wolframite-type magnesium tungstate | r2SCAN | magnesium phonon band centre 303 cm^-1 | tungsten phonon band centre 197 cm^-1 | oxygen phonon band centre 490 cm^-1
cesium tungsten oxide CsW₂O₆ (Fd-3m) | r2SCAN | μ_W 0.23 μ_B
pyrite-type nickel diarsenide (Pa-3) | HSE06 + SOC | 300 K intrinsic carrier concentration 6.7e+20 cm^-3 | 600 K intrinsic carrier concentration 7.4e+20 cm^-3 | 900 K intrinsic carrier concentration 8.5e+20 cm^-3
ordered MoSe₁.₅S₀.₅ (P-6m2) | r2SCAN + SOC (remark: The undoped crystal's own electrons and holes change the coefficient by 10 μV/K or more up to 10¹⁹ per cm³ at 600 K and up to 10¹⁹ at 900 K, and the second set's often at heavier doping and lower temperature too. Those values, of which some even have their sign reversed, hang on the gap, and on giving electrons and holes the same relaxation time. r2SCAN usually makes a gap too narrow) | undoped thermopower at 300 K with ∇T along a -299 uV/K | undoped thermopower at 600 K with ∇T along a -146 uV/K | undoped thermopower at 900 K with ∇T along a -79 uV/K
1T-cobalt ditelluride | PBEsol + SOC | phonon energy ħω below which 50% of the resistivity ρ(77 K) arises 10 meV
Ca2ZrIr3 (P63/mmc) | PBEsol + SOC | a-axis resistivity at 300 K 170 uOhm cm | resistivity ρc at T = 300 K 190 uOhm cm
magnesium cadmium zinc oxide Mg₃₀CdZnO₃₂ (P4/mmm) | r2SCAN | average volume per atom 9 A^3/atom
Ga2AlCrO6 (R3) | r2SCAN+U | vibrational Helmholtz free energy at 50 K 79 meV/atom | vibrational Helmholtz free energy at 100 K 78 meV/atom | vibrational Helmholtz free energy at 200 K 73 meV/atom | vibrational Helmholtz free energy at 298 K 62 meV/atom | vibrational Helmholtz free energy at 600 K -6 meV/atom | vibrational Helmholtz free energy at 1000 K -151 meV/atom
Hg₂GeSiP₄ (I-4), at 300 kelvin | r2SCAN | phonon frequency below which 50% of the heat is carried for a grain size of 100 nm 51 cm^-1 | phonon frequency below which 90% of the heat is carried for a grain size of 100 nm 147 cm^-1
Ni₂CrO₂(BO₃) (Pbam) | r2SCAN+U and HSE06 | optical dielectric constant 4.18 | ionic dielectric constant 4.18 | real part of the refractive index 2.04 | n_max − n_min 0.058 | R (below Eg) 0.118 | electronic contribution to the polarizability 10.3 Å³ per formula unit
thallium zinc phosphate (P2₁) | r2SCAN | largest longitudinal component of the piezoelectric stress tensor in any direction 0.50 C/m2 | maximum longitudinal piezoelectric coefficient d33* 7.1 pC/N | maximum piezoelectric strain constant in shear 16.9 pC/N | absolute value of the hydrostatic piezoelectric charge coefficient 2.3 pC/N | longitudinal piezoelectric g constant maximised over direction 51.7 mV m/N | maximum thickness-mode electromechanical coupling coefficient k_t² 2.0 %
lithium tetrachloroaluminate (P2₁/c), conduction-band electrons | HSE06 + SOC | highest power factor normalised by the relaxation time at 300 K 2.8 ×10¹⁰ W/(m K² s) | highest power factor normalised by the relaxation time at 600 K 7.9 ×10¹⁰ W/(m K² s) | highest power factor normalised by the relaxation time at 900 K 13 ×10¹⁰ W/(m K² s)